Relaxed structures from a DFT study of interstitial Li in Al7BN8 (Cm)

They can include metastable forms and reference structures, such as a clean host or a free molecule. Learned potentials proposed many of the starting structures, and made any amorphous part.

A periodic cell (Al42B6LiN48, charge -2, atomic moments summing to 0.4 μB), relaxed in r2SCAN with forces of up to 0.20 eV/Å left:
97
Lattice="9.7657 0 0.0055 4.8829 -9.1373 0.0027 -0.0177 0 -10.5579" pbc="T T T"
N 7.972 -9.133 -10.497
Al 9.841 -9.094 -10.533
Al 4.957 -6.13 -10.536
Al 9.73 -6.06 -10.51
N 12.854 -6.091 -10.495
Al 4.816 -3.043 -10.547
Al 9.938 -3.043 -10.546
Al 9.729 -0.027 -10.509
N 5.389 -4.591 -9.679
N 5.388 -1.496 -9.68
N 5.458 -7.652 -9.606
Al 7.342 -7.631 -9.614
N 10.342 -7.571 -9.602
Al 12.225 -7.593 -9.612
N 10.404 -4.575 -9.612
Al 2.527 -4.528 -9.598
Al 7.289 -4.392 -9.638
Al 7.287 -1.698 -9.634
Al 2.53 -1.559 -9.597
N 10.407 -1.512 -9.612
B 6.987 -3.05 -7.996
Al 4.847 -4.574 -7.898
Al 4.849 -1.513 -7.897
N 7.897 -7.701 -7.767
Al 4.926 -7.588 -7.83
Al 9.809 -7.636 -7.828
N 12.781 -7.522 -7.763
Al 9.871 -4.58 -7.841
N 7.955 -4.492 -7.829
N 7.958 -1.588 -7.833
Al 9.873 -1.502 -7.842
N 2.964 -4.825 -7.712
N 2.966 -1.261 -7.711
Al 2.504 -3.043 -7.061
N 5.671 -3.044 -7.098
N 5.69 -9.093 -6.973
B 7.333 -9.079 -6.964
N 5.528 -6.057 -6.995
Al 7.373 -6.056 -6.962
N 10.57 -6.127 -6.971
B 12.216 -6.145 -6.962
N 5.528 -0.028 -6.995
Al 7.374 -0.03 -6.963
N 10.355 -3.041 -6.888
Li 8.226 -3.037 -6.543
N 7.896 -9.09 -5.366
N 12.778 -6.133 -5.365
Al 9.784 -9.132 -5.265
Al 4.901 -6.09 -5.268
N 3.167 -3.043 -5.291
Al 5.074 -3.043 -5.292
Al 5.022 -9.127 -5.226
N 8.021 -6.073 -5.218
Al 9.904 -6.095 -5.223
N 8.02 -0.013 -5.217
Al 9.925 -3.042 -5.039
N 8.111 -3.042 -4.727
Al 2.579 -4.563 -4.372
Al 2.578 -1.523 -4.372
N 5.512 -7.577 -4.328
Al 7.395 -7.577 -4.324
N 10.395 -7.645 -4.326
Al 12.278 -7.646 -4.322
N 5.52 -4.588 -4.348
N 10.491 -4.613 -4.291
N 5.519 -1.498 -4.348
N 10.49 -1.471 -4.291
Al 7.406 -4.626 -4.233
Al 7.405 -1.459 -4.231
Al 4.978 -4.559 -2.558
Al 4.977 -1.527 -2.557
N 12.815 -7.713 -2.483
Al 4.96 -7.621 -2.549
Al 9.844 -7.601 -2.546
N 7.933 -7.51 -2.484
Al 9.842 -4.598 -2.548
N 3.076 -4.453 -2.534
N 3.075 -1.634 -2.533
Al 9.842 -1.487 -2.548
N 7.923 -4.788 -2.433
N 7.923 -1.299 -2.431
B 2.48 -3.044 -1.764
N 10.604 -3.042 -1.771
N 5.545 -9.128 -1.672
N 10.587 -9.121 -1.712
N 5.705 -6.1 -1.715
N 10.429 -6.093 -1.67
Al 12.271 -6.073 -1.669
N 5.576 -3.043 -1.708
Al 7.423 -3.044 -1.748
Al 2.504 -0.013 -1.673
B 7.358 -6.085 -1.641
B 7.356 -0.005 -1.64
N 2.962 -3.044 -0.254
N 7.844 -6.072 -0.07
N 8.122 -3.044 -0.094
N 7.842 -0.015 -0.07

A periodic cell (Al105B15LiN120, charge -2, atomic moments summing to 0.4 μB), relaxed in r2SCAN with forces of up to 0.11 eV/Å left:
241
Lattice="9.7746 -9.1373 5.2844 -9.7746 -9.1373 -5.2844 4.8652 -9.1373 -10.5552" pbc="T T T"
Al 0.031 -22.857 -13.164
Al 0.031 -19.784 -13.163
Al -4.833 -16.733 -13.167
N -1.882 -19.671 -13.107
N -1.889 -16.875 -13.093
Al 0.025 -16.759 -13.148
N 0.777 -21.321 -12.328
B -2.461 -18.256 -12.302
N 0.617 -18.278 -12.298
N 0.787 -15.252 -12.288
N -4.256 -15.214 -12.304
Al -2.409 -15.212 -12.272
N 2.921 -21.32 -10.716
N -1.931 -18.269 -10.707
N 2.973 -15.257 -10.669
N 3.079 -24.38 -10.566
Al 0.104 -21.321 -10.562
Al -0.031 -18.277 -10.575
N 3.079 -18.261 -10.566
Al -4.896 -15.219 -10.578
N 3.106 -12.183 -10.564
N -1.773 -15.219 -10.525
Al 0.109 -15.229 -10.535
Al 0.122 -12.183 -10.345
N -1.695 -12.183 -10.061
N 5.474 -25.916 -9.66
Al 2.466 -22.881 -9.68
N 5.376 -22.858 -9.717
N 0.586 -19.776 -9.661
Al 2.466 -19.76 -9.679
N 5.376 -19.783 -9.717
Al 2.46 -16.788 -9.655
N -4.287 -16.722 -9.651
N 5.474 -16.725 -9.66
N -4.263 -13.73 -9.653
Al 2.531 -13.699 -9.651
N 5.468 -13.731 -9.65
Al 2.532 -10.666 -9.651
N 0.578 -16.788 -9.643
Al -2.405 -16.724 -9.648
N 0.683 -13.752 -9.582
N 0.683 -10.614 -9.583
N 5.468 -10.635 -9.65
Al -2.377 -13.765 -9.528
B 6.96 -21.325 -8.034
Al 4.879 -22.88 -7.931
N 7.937 -22.789 -7.874
Al 0.06 -19.814 -7.876
Al 4.88 -19.761 -7.93
N 7.94 -19.847 -7.875
Al 0.047 -16.753 -7.863
Al 4.94 -16.77 -7.882
Al 9.799 -16.745 -7.864
Al -4.822 -13.697 -7.876
Al 4.948 -13.698 -7.866
Al -4.822 -10.668 -7.877
Al 4.948 -10.668 -7.865
N 2.984 -22.98 -7.826
N 2.984 -19.661 -7.825
N 3.02 -16.885 -7.818
N -1.866 -16.652 -7.794
N 7.885 -16.627 -7.809
N 7.892 -13.832 -7.822
Al 0.06 -13.743 -7.838
N 3.039 -13.583 -7.797
N -6.731 -10.79 -7.822
N 3.039 -10.783 -7.797
Al 0.06 -10.623 -7.839
N 3.021 -7.481 -7.818
N -1.859 -13.91 -7.702
N -1.859 -10.456 -7.702
N 5.629 -21.321 -7.147
N 0.644 -21.321 -6.998
Al 2.484 -21.321 -6.995
N 0.803 -18.279 -7.026
B 2.43 -18.28 -7.017
N 5.519 -18.289 -7.02
Al 7.366 -18.29 -6.987
N 10.563 -18.25 -7.003
N 0.648 -15.254 -6.984
N -4.084 -15.239 -7.021
B -2.438 -15.241 -6.969
Al 2.486 -15.241 -6.998
N 5.684 -15.237 -7.031
B 7.313 -15.247 -7.018
N 10.391 -15.226 -7.014
B -7.325 -12.183 -7.017
N -4.226 -12.183 -7.019
Al -2.383 -12.183 -6.991
N 0.801 -12.183 -7.021
B 2.445 -12.183 -7.007
N 5.531 -12.183 -7.009
Al 7.368 -12.183 -7.003
N -4.084 -9.127 -7.021
B -2.438 -9.125 -6.969
N 0.647 -9.112 -6.984
Al 2.486 -9.125 -6.998
N 5.684 -9.128 -7.031
N 10.334 -21.32 -6.913
Li 8.216 -21.316 -6.588
N 2.979 -18.281 -5.421
N 12.748 -18.246 -5.385
N -1.927 -15.266 -5.371
N 7.843 -15.234 -5.422
N -6.792 -12.183 -5.415
N 2.961 -12.183 -5.415
N -1.928 -9.101 -5.371
N 2.978 -6.084 -5.421
N 3.167 -21.32 -5.283
Al 5.072 -21.32 -5.311
Al 0.116 -18.287 -5.27
Al 4.879 -18.285 -5.294
Al 9.883 -18.274 -5.251
Al -0.028 -15.25 -5.276
N 3.122 -15.242 -5.276
Al 4.997 -15.238 -5.272
Al 9.743 -15.227 -5.291
Al -4.895 -12.183 -5.302
N -1.771 -12.183 -5.253
Al 0.104 -12.183 -5.264
Al 4.864 -12.183 -5.296
N 8.002 -12.183 -5.281
N -6.659 -9.123 -5.279
Al -4.78 -9.117 -5.272
Al -0.029 -9.116 -5.276
N 3.123 -9.123 -5.276
Al 4.997 -9.128 -5.272
Al 0.116 -6.078 -5.269
N 8.002 -18.285 -5.241
N 0.625 -19.819 -4.377
Al 2.5 -19.837 -4.386
N 5.511 -19.773 -4.369
Al -2.419 -16.827 -4.367
N 5.487 -16.781 -4.367
Al 7.37 -16.779 -4.363
N 0.608 -16.743 -4.374
Al 2.487 -16.734 -4.382
N 10.353 -16.716 -4.358
Al 12.235 -16.716 -4.37
Al 2.471 -13.751 -4.401
N -4.289 -13.69 -4.384
Al -2.407 -13.688 -4.377
N 0.589 -13.738 -4.381
N 5.482 -13.685 -4.387
Al 7.364 -13.679 -4.394
N 10.36 -13.728 -4.377
N -4.29 -10.677 -4.384
Al -2.407 -10.679 -4.377
N 5.482 -10.681 -4.388
Al 7.364 -10.687 -4.394
Al -7.288 -10.621 -4.394
N 0.589 -10.628 -4.381
Al 2.472 -10.615 -4.401
Al -7.285 -7.606 -4.4
N -4.306 -7.561 -4.372
N 0.607 -7.624 -4.374
Al 2.486 -7.632 -4.382
Al -2.419 -7.539 -4.367
N 0.624 -4.547 -4.377
Al 2.5 -4.529 -4.386
Al 7.397 -19.738 -4.244
Al 0.055 -16.783 -2.604
Al 4.948 -16.732 -2.583
Al 9.821 -16.75 -2.579
N 3.02 -13.846 -2.583
Al 0.057 -13.703 -2.599
Al 4.938 -13.713 -2.606
Al 9.834 -13.69 -2.592
N 7.922 -13.592 -2.572
N 7.922 -10.774 -2.572
Al 0.057 -10.663 -2.599
Al 4.938 -10.652 -2.606
N 3.02 -10.52 -2.583
Al 0.055 -7.583 -2.604
Al 4.948 -7.634 -2.583
Al -4.787 -4.578 -2.605
Al 0.012 -4.536 -2.611
N -1.858 -16.859 -2.538
N 7.909 -16.851 -2.509
N 3.032 -16.64 -2.542
N -1.864 -13.579 -2.537
N -1.864 -10.787 -2.536
N 3.032 -7.726 -2.542
N -1.859 -7.507 -2.538
N -1.899 -4.798 -2.46
N 3.043 -4.439 -2.537
N 0.804 -15.246 -1.778
N 0.649 -12.183 -1.752
Al 2.499 -12.183 -1.792
N 5.72 -12.183 -1.802
B 7.344 -12.183 -1.782
N 0.804 -9.12 -1.777
Al -2.394 -3.045 -1.776
N 0.643 -18.301 -1.748
Al 2.484 -18.284 -1.727
Al -2.407 -15.23 -1.734
B 2.442 -15.226 -1.737
N 5.53 -15.213 -1.722
Al 7.374 -15.198 -1.697
N 10.578 -15.224 -1.741
B 12.204 -15.223 -1.733
B -2.453 -12.183 -1.748
N 5.53 -9.153 -1.723
Al 7.374 -9.167 -1.697
Al -2.407 -9.136 -1.733
B 2.442 -9.14 -1.736
B -2.436 -6.115 -1.717
N 0.643 -6.065 -1.748
Al 2.484 -6.083 -1.727
N 0.837 -3.046 -1.738
N 7.855 -12.183 -0.262
N 2.952 -15.191 -0.16
N 3.224 -12.183 -0.152
N 2.951 -9.174 -0.16
Al -0.003 -18.272 -0.027
Al 0.094 -15.258 -0.032
Al 4.852 -15.181 -0.004
N 8.018 -15.19 0.031
Al -0.049 -12.183 -0.039
Al 5.06 -12.183 -0.03
Al 9.731 -12.183 0.018
Al 4.851 -9.185 -0.004
N 8.018 -9.175 0.031
Al 0.094 -9.108 -0.032
Al -0.003 -6.094 -0.027
N 3.116 -6.106 0.006
Al 4.995 -6.112 0.013
Al 0.122 -3.046 0
N 5.539 -13.71 0.913
Al 7.424 -13.656 0.94
Al 2.417 -13.527 0.868
Al 2.417 -10.84 0.871
N 5.54 -10.656 0.912
Al 7.425 -10.71 0.94
N 5.469 -7.668 0.912
Al 2.488 -7.623 0.884
Al 2.487 -4.609 0.89
Al 9.786 -10.693 2.673
Al 4.989 -10.649 2.678
N 7.876 -10.431 2.823
B 7.339 -9.113 3.568

A periodic cell (Al42B6LiN48, charge +1), relaxed in r2SCAN with forces of up to 0.16 eV/Å left:
97
Lattice="9.7657 0 0.0055 4.8829 -9.1373 0.0027 -0.0177 0 -10.5579" pbc="T T T"
N 7.982 -3.077 -10.528
Al 9.861 -3.071 -10.539
Al 4.905 -0.024 -10.48
N 5.464 -7.653 -9.669
Al 7.351 -7.644 -9.653
N 10.353 -7.617 -9.654
Al 12.221 -7.59 -9.675
Al 2.482 -4.61 -9.682
N 5.483 -4.555 -9.655
N 10.368 -4.609 -9.654
Al 2.458 -1.513 -9.654
N 10.34 -1.516 -9.652
Al 7.361 -4.571 -9.634
N 5.462 -1.568 -9.627
Al 7.337 -1.639 -9.569
Al 4.943 -7.609 -7.881
Al 9.831 -7.629 -7.864
N 12.798 -7.517 -7.853
N 3.027 -4.684 -7.859
Al 4.942 -4.581 -7.882
Al 9.829 -4.564 -7.872
Al 9.831 -1.544 -7.857
N 7.912 -7.748 -7.822
N 7.914 -4.444 -7.805
N 7.914 -1.665 -7.776
Al 4.932 -1.521 -7.845
N 3.021 -1.4 -7.826
Al 12.269 -9.135 -6.983
N 5.544 -6.09 -7.042
Al 7.381 -6.097 -6.997
N 10.584 -6.093 -7.048
B 12.22 -6.057 -7.049
Al 2.49 -3.055 -7.01
N 5.699 -3.053 -7.022
B 7.327 -3.061 -6.993
N 10.416 -3.055 -7.002
N 0.818 -0.01 -7.049
B 2.454 -0.014 -7.029
N 5.546 -0.005 -7.007
N 12.744 -6.047 -5.54
N 7.848 -3.047 -5.385
N 3.008 -0.024 -5.443
Al 5.027 -9.127 -5.285
Al 4.878 -6.092 -5.33
N 8.059 -6.08 -5.286
Al 9.924 -6.087 -5.28
Al 5.005 -3.058 -5.274
Al 9.751 -3.059 -5.289
N 3.132 -3.038 -5.285
Al 4.898 -0.011 -5.293
N 12.905 -9.118 -5.236
N 5.625 -7.579 -4.489
Al 12.3 -7.535 -4.461
Al 7.466 -7.597 -4.44
N 10.408 -7.649 -4.359
N 5.485 -4.608 -4.367
Al 7.377 -4.62 -4.38
Al 2.515 -4.536 -4.397
N 10.402 -4.546 -4.371
Al 2.476 -1.552 -4.409
N 5.482 -1.509 -4.356
Al 7.349 -1.484 -4.378
N 10.347 -1.548 -4.367
N 13.115 -7.129 -2.884
Al 5.179 -7.396 -2.741
Al 9.865 -7.623 -2.587
Al 4.916 -4.555 -2.598
Al 9.868 -4.596 -2.6
Al 4.858 -1.598 -2.617
Al 9.867 -1.537 -2.589
N 7.94 -7.508 -2.547
N 7.962 -4.714 -2.534
N 3.011 -4.302 -2.522
N 2.97 -1.61 -2.546
N 7.845 -1.427 -2.443
Li 13.337 -8.693 -2.02
N 5.45 -9.052 -1.785
Al 12.302 -5.97 -1.767
Al 7.34 -9.111 -1.731
N 10.459 -6.116 -1.73
N 5.806 -6.005 -1.723
B 7.383 -6.043 -1.703
Al 7.359 -3.158 -1.687
N 5.524 -3.054 -1.724
B 2.441 -3.021 -1.748
N 10.561 -3.04 -1.734
N 5.651 -0.121 -1.683
B 7.022 -0.585 -1.414
N 7.803 -0.106 -0.162
N 7.896 -6.101 -0.123
N 2.969 -3.04 -0.138
Al 5.018 -6.096 -0.006
Al 9.785 -6.107 -0.012
N 12.905 -6.113 -0.024
Al 4.861 -3.064 -0.002
Al 0.021 -0.023 0
N 3.07 -0.01 0.002

A periodic cell (Al105B15LiN120, charge +1), relaxed in r2SCAN with forces of up to 0.12 eV/Å left:
241
Lattice="9.7746 -9.1373 5.2844 -9.7746 -9.1373 -5.2844 4.8652 -9.1373 -10.5552" pbc="T T T"
Al 0.078 -22.843 -13.141
Al 0.073 -19.771 -13.134
N -1.843 -19.656 -13.079
N -1.845 -16.875 -13.08
Al 0.074 -16.759 -13.137
Al -4.821 -16.742 -13.137
Al 0.059 -13.692 -13.142
N 0.818 -21.311 -12.29
B -2.433 -18.266 -12.281
N 0.67 -18.266 -12.254
N -4.228 -15.24 -12.266
Al -2.388 -15.237 -12.257
N 0.807 -15.219 -12.298
N 2.979 -15.152 -10.777
N 2.971 -21.326 -10.669
N -1.906 -18.27 -10.675
N -1.908 -12.191 -10.677
Al -0.016 -18.263 -10.552
Al -0.007 -12.18 -10.554
N 3.129 -24.366 -10.535
Al 0.104 -21.331 -10.543
Al -4.888 -15.24 -10.55
N -1.759 -15.23 -10.529
Al 0.108 -15.212 -10.54
N 3.128 -12.157 -10.543
N 3.144 -18.251 -10.445
Al 2.431 -19.811 -9.679
N 5.561 -16.715 -9.684
Al 2.475 -16.617 -9.737
N 5.491 -25.912 -9.63
Al 2.486 -22.888 -9.644
N 5.489 -22.817 -9.629
N 0.582 -19.778 -9.631
N 5.468 -19.816 -9.614
N 0.615 -16.765 -9.635
N -4.265 -16.73 -9.629
Al -2.385 -16.723 -9.634
N -4.271 -13.745 -9.625
Al -2.39 -13.743 -9.633
N 0.615 -13.678 -9.634
N 5.489 -13.724 -9.627
Al 2.497 -13.641 -9.646
N 0.598 -10.676 -9.641
Al 2.483 -10.673 -9.646
N 5.496 -10.626 -9.632
Li 3.686 -18.155 -8.484
N 3.24 -16.428 -8.071
Al 4.956 -22.885 -7.854
Al 0.024 -19.864 -7.865
Al 5.097 -16.546 -7.896
Al 0.079 -13.715 -7.854
Al 4.942 -13.634 -7.852
Al -4.803 -10.67 -7.863
Al 0.066 -10.643 -7.861
Al 4.95 -10.645 -7.856
N 3.043 -22.99 -7.804
N 7.916 -22.718 -7.789
Al 5.064 -19.867 -7.808
N 7.885 -19.917 -7.791
Al 9.819 -19.803 -7.847
Al 0.117 -16.75 -7.846
Al 9.83 -16.732 -7.849
N -1.81 -16.646 -7.793
N 7.909 -16.608 -7.802
N -1.837 -13.835 -7.792
N 7.943 -13.803 -7.79
Al -4.806 -13.701 -7.848
N 3.029 -13.462 -7.788
N -6.722 -10.793 -7.784
N 3.035 -10.744 -7.805
N -1.855 -10.531 -7.812
N 3.033 -7.483 -7.796
N 3.006 -19.714 -7.73
N 5.471 -18.218 -7.068
Al 2.484 -21.414 -6.954
N 5.713 -21.369 -6.978
B 7.35 -21.353 -6.973
N 0.651 -21.346 -6.988
N 10.412 -21.316 -6.991
N 0.83 -18.363 -6.965
N 10.576 -18.268 -7.011
Al 7.357 -18.248 -6.997
N -4.045 -15.235 -7.015
B -2.416 -15.228 -6.989
N 0.683 -15.232 -6.992
B 7.363 -15.155 -6.97
N 10.425 -15.221 -6.988
Al 2.531 -15.13 -7.023
N 5.771 -15.117 -6.974
B -7.31 -12.19 -6.983
N -4.218 -12.182 -6.999
Al -2.376 -12.179 -6.98
N 0.814 -12.169 -7.018
B 2.46 -12.154 -7.017
Al 7.385 -12.159 -6.979
N 5.548 -12.143 -6.985
N -4.066 -9.134 -7.026
B -2.436 -9.136 -7.007
N 0.652 -9.134 -6.993
Al 2.492 -9.126 -6.976
N 5.712 -9.126 -7.008
B 2.288 -18.686 -6.738
N 2.94 -18.355 -5.399
N 12.743 -18.264 -5.399
N -1.896 -15.229 -5.397
N 7.877 -15.212 -5.385
N -6.781 -12.181 -5.398
N 2.982 -12.171 -5.392
N -1.905 -9.135 -5.407
N 2.986 -6.103 -5.396
Al 4.869 -18.276 -5.31
N 7.992 -18.268 -5.271
Al 9.88 -18.269 -5.257
Al 0.003 -15.226 -5.282
N 3.133 -15.232 -5.274
Al 5.008 -15.208 -5.25
Al 9.769 -15.226 -5.27
Al -4.879 -12.176 -5.279
N -1.74 -12.174 -5.253
Al 0.137 -12.177 -5.261
Al 4.877 -12.168 -5.273
Al -9.77 -9.132 -5.281
N -6.626 -9.134 -5.262
Al -4.749 -9.135 -5.262
Al -0.006 -9.136 -5.279
N 3.14 -9.133 -5.254
Al 5.016 -9.131 -5.254
Al 0.125 -6.099 -5.259
N 3.131 -21.348 -5.24
Al 5.008 -21.345 -5.226
Al 0.085 -18.289 -5.205
N 8.011 -12.178 -5.249
N 5.486 -19.767 -4.378
Al 7.376 -19.764 -4.371
Al -2.396 -16.78 -4.364
N 5.474 -16.782 -4.381
Al 7.369 -16.776 -4.372
N 0.607 -16.733 -4.362
Al 2.478 -16.715 -4.38
N 10.377 -16.726 -4.353
Al 12.259 -16.719 -4.361
N -4.252 -13.672 -4.362
Al -2.375 -13.666 -4.369
N 0.617 -13.73 -4.359
Al 2.499 -13.733 -4.371
Al 7.372 -13.665 -4.356
N -4.261 -10.68 -4.356
Al -2.381 -10.684 -4.363
N 5.498 -10.676 -4.352
Al 7.371 -10.685 -4.367
Al -7.263 -10.622 -4.368
N 0.617 -10.631 -4.359
Al 2.498 -10.623 -4.368
Al 2.498 -7.651 -4.362
Al -7.266 -7.647 -4.369
N -4.264 -7.589 -4.361
Al -2.384 -7.586 -4.367
N 0.618 -7.641 -4.361
N 0.618 -4.552 -4.36
Al 2.48 -19.898 -4.298
N 0.605 -19.843 -4.342
N 5.492 -13.668 -4.348
N 10.383 -13.727 -4.347
Al 2.496 -4.567 -4.349
Al 0.075 -16.762 -2.574
Al 9.836 -16.768 -2.577
Al 4.954 -16.743 -2.588
Al 0.081 -13.691 -2.581
Al 4.954 -13.716 -2.574
Al 9.831 -13.717 -2.573
Al 0.081 -10.674 -2.588
Al 4.96 -10.647 -2.578
Al 0.082 -7.594 -2.589
Al 4.966 -7.626 -2.572
N -1.846 -4.669 -2.554
Al 0.073 -4.574 -2.585
N -1.842 -16.871 -2.526
N 7.918 -16.877 -2.529
N 3.038 -16.636 -2.54
N 3.038 -13.832 -2.522
N -1.838 -13.57 -2.518
N 7.918 -13.582 -2.514
N -1.834 -10.774 -2.503
N 7.911 -10.791 -2.518
N 3.044 -10.532 -2.522
N 3.049 -7.742 -2.517
N -1.831 -7.491 -2.521
N 3.052 -4.447 -2.514
N 0.835 -9.139 -1.759
N 0.665 -18.275 -1.715
Al 2.505 -18.273 -1.699
B 12.227 -15.257 -1.713
Al -2.375 -15.225 -1.706
N 0.826 -15.226 -1.738
B 2.454 -15.224 -1.723
N 5.541 -15.233 -1.721
Al 7.381 -15.235 -1.702
N 10.595 -15.239 -1.731
B -2.424 -12.181 -1.728
N 0.663 -12.178 -1.71
Al 2.504 -12.182 -1.706
N 5.703 -12.183 -1.73
B 7.329 -12.189 -1.71
Al -2.354 -9.124 -1.673
B 2.474 -9.141 -1.736
N 5.552 -9.139 -1.713
Al 7.387 -9.139 -1.699
N 0.672 -6.083 -1.728
Al 2.511 -6.09 -1.7
B -2.414 -6.044 -1.74
Al -2.385 -3.035 -1.71
N 0.832 -3.047 -1.731
N 2.984 -15.23 -0.125
N 7.859 -12.182 -0.121
N 2.995 -9.149 -0.128
Al 0.141 -15.231 0.022
Al 4.885 -15.236 -0.001
N 8.023 -15.231 0.023
Al 0.004 -12.187 0.003
N 3.132 -12.184 0.024
Al 5.01 -12.185 0.025
Al 9.755 -12.2 0.014
Al 0.203 -9.123 -0.013
Al 4.893 -9.141 0.001
N 8.006 -9.143 0.033
Al 0.014 -6.075 -0.013
N 3.166 -6.074 0.017
Al 5.038 -6.082 0.025
Al 0.14 -3.034 0.024
Al 2.507 -13.678 0.914
N 5.494 -13.734 0.917
Al 7.375 -13.738 0.903
Al 2.511 -10.693 0.91
N 5.49 -10.639 0.929
Al 7.368 -10.634 0.925
Al 2.557 -7.577 0.887
N 5.497 -7.639 0.925
Al 2.513 -4.595 0.92
Al 9.838 -10.652 2.724
N 7.926 -10.526 2.761
B 7.347 -9.132 3.565
